cubic MgNi₄Pt (F4̄3m) by DFT (r2SCAN) => computed band gap 0.00 eV